First-principles data

Formula	Space group	Case	Method	Remark	Specific surface energy [J/m^2]
LaTeCl	Pnma	(102) surface	r2SCAN+rVV10	-	0.66
AgAlSTe	Cc	(010) slab	r2SCAN+rVV10	-	0.48
A15 Mo₃Si	-	(110) slab	DFT-r2SCAN	-	2.77
LaIrIn2	Cmcm	(170) surface	DFT-PBEsol	-	1.00
spinel CdO₄Rh₂	-	(311) slab	DFT-r2SCAN	-	1.71
Ti3C2	R-3m	(01-15) surface	DFT-r2SCAN	-	2.08
MgBe2Se3	Cc	(101) surface	DFT-r2SCAN	-	0.48
intermetallic SrZnBi₂	I4/mmm	(112) slab	DFT-PBEsol	-	0.59
intermetallic Nb₂Mn₃Al	P6₃/mmc	(10-10) slab	DFT-r2SCAN	-	2.31
La₄Zn₂O (lanthanum zinc oxide)	I4/mmm	(112) slab	DFT-r2SCAN	-	0.90
S₂Sb₅Se₅	C2/m	(201) slab	r2SCAN+rVV10	-	0.21
MgGa₂Te₄ (magnesium gallium telluride)	I-4	(103) slab	r2SCAN+rVV10	-	0.52
AgPtO2	P2/m	(100) surface	DFT-r2SCAN	perhaps lowered by a distortion	0.94
Co2Ga3	P-3m1	(02-21) surface, no spin	DFT (LDA)	-	1.85
Zr3Ag4Zn2	Cccm	(021) surface	r2SCAN+rVV10	-	1.86
intermetallic LiMn₂Ni₉	P4/mmm	(001) slab	DFT-r2SCAN	-	1.90
Mg₃Nb₂O₈ (magnesium niobium oxide)	C2/m	(010) slab	DFT-r2SCAN	may be polar	2.27
Tl2Cd5Se8	I-4m2	(100) surface	r2SCAN+rVV10	-	0.42
SSeZn₂	R3m	(01-18) slab	DFT-r2SCAN	-	0.47
Ga3AlN4	Pm	(013) surface	DFT-r2SCAN	-	2.09
Cs2AgBiBr6	Fm-3m	(221) surface	r2SCAN+rVV10	-	0.28
Ti₃SnN (titanium tin nitride)	Cmcm	(130) slab	DFT-r2SCAN	-	1.58
Cu2HfGa	Fm-3m	(110) surface	DFT-r2SCAN	-	1.58
K₃SrNb₄O₁₂ (potassium strontium niobium oxide)	Im-3m	(411) slab	DFT-r2SCAN	-	1.07
K2BaSnTe4	I-42m	(101) surface	DFT-r2SCAN	-	0.31
Ca2Au3In5	Cmc21	(150) surface	r2SCAN+rVV10	-	1.04
Hf7SiO16	P1	(101) surface	DFT-r2SCAN	-	1.26
PbCu₂O₂ (lead copper oxide)	C2/c	(021) slab	DFT-r2SCAN	-	0.63
intermetallic Zr₂Pd₃Cd	P4/mmm	(110) slab	DFT-r2SCAN	-	1.28
LaPd8Cu4	I4/mmm	(101) surface	DFT-r2SCAN	-	1.57
low-temperature Al₁₁Mn₄	-	(01-1) slab	DFT-r2SCAN	-	1.51
intermetallic Fe₅Co	Cmmm	(120) slab	DFT-r2SCAN	-	2.67